ZnAlBS4 [I-4]
functional: r²SCAN
crystal density: 2.93 g/cc
energy relative to competing phases: 28 meV per atom
E_coh: 4.19 eV per atom

Ba3SeO6 [R-3]
functional: r²SCAN+rVV10
crystal density: 6.23 g/cc
energy relative to competing phases: -18 meV per atom
E_coh: 4.96 eV per atom

AgIn5Te8 [P-42m]
functional: r²SCAN+rVV10
volume per atom: 35.0 Å^3/atom

RbHgI3 [P21/c]
functional: r²SCAN+rVV10
crystal density: 5.20 g/cc
energy relative to competing phases: -4 meV per atom
E_coh: 2.09 eV per atom

B2 ScIr, (110) surface
functional: r²SCAN
energy of adsorption of H2O (r²SCAN meta-GGA): -0.85 eV
energy of adsorption of NH3 (r²SCAN meta-GGA): -0.99 eV
r2SCAN adsorption energy difference (H2O minus NH3): 0.141 eV

Ca2ZnGa3 [Cm], interstitial S
functional: r²SCAN
binding energy of a single interstitial S atom: 0.78 eV
V(host + one S atom) − V(host): 24.4 Å³
change in total magnetization of the cell upon insertion of one S atom: 0.00 Bohr magnetons

ZnGeAsP [Cc]
functional: G0W0 with spin-orbit coupling
calculated energy band gap: 1.64 eV

Pb7HgTi8O24 [P4mm]
functional: B3LYP
formation energy from the elements: -2.47 eV per atom